{"compound": "the reaction BHF2* → BHF* + F* on Mo(321)", "method": "rev-vdW-DF2", "remark": "not checked against measurements", "reaction energy relative to isolated adsorbed species, without coadsorbate interactions [eV]": -0.96}